First-principles data

Compound & System & Method & Remark & Result \\
\hline
non-crystalline Ga2O3 & O atom (bonded to 4 Ga at 1.85 to 2.16 Å), defect-free, melt-quenched sample 5 & LAK on r2SCAN geometries & such values missed their lab check; a learned potential made the glass; the sign means little, as η is near 1 & ¹⁷O quadrupolar coupling constant C_Q 2.21 MHz \\
amorphous In-Ga-Zn-O (In:Ga:Zn = 2:1:2) & O atom (bonded to 2 In and 1 Zn; 2.92 Å from the defect) at an O vacancy holding two H (charge 0; as two H on metals; the missing O was bonded to 1 In, 1 Ga and 1 Zn; nearest metals Ga at 1.7 Å, Zn at 2.1 Å, In at 2.2 Å, Zn at 3.4 Å and Ga at 3.5 Å) & LAK on r2SCAN geometries & such values missed their lab check; a learned potential made the glass & ¹⁷O quadrupolar coupling constant C_Q 5.25 MHz \\
amorphous In-Ga-Zn-O (In:Ga:Zn = 4:2:3) & O atom (bonded to 4 Ga; to 3 Ga without the defect; 3.86 Å from the defect) at an O vacancy with one H 2.8 Å away (charge -1; as H on metal; the missing O was bonded to 3 In; the metals nearest to the vacant site are In at 1.9 Å, In at 2.0 Å, In at 2.5 Å, In at 3.1 Å and In at 3.2 Å) & DFT-r2SCAN & such values missed their lab check; a learned potential made the glass; metals trap two of the electrons, and in HSE06 such forms are almost never as stable as charge +1 & ¹⁷O quadrupolar coupling constant C_Q -2.91 MHz; asymmetry parameter η of the electric field gradient tensor 0.62 \\
non-crystalline In-Zn oxide of metal composition In:Zn = 2:1 & O atom (neighbours Zn at 2.05 Å (which has 5 O), In at 2.07 Å (5 O), In at 2.20 Å (5 O), In at 2.38 Å (6 O); 3.78 Å from the defect) at an O vacancy (charge 0; the missing O was bonded to 3 In and 1 Zn; nearest metals Zn at 1.8 Å, In at 1.8 Å, In at 2.5 Å, In at 2.7 Å and Zn at 3.8 Å) & DFT-r2SCAN & such values missed their lab check; a learned potential made the glass & ¹⁷O quadrupolar coupling constant C_Q 4.37 MHz; asymmetry parameter η of the electric field gradient tensor 0.51 \\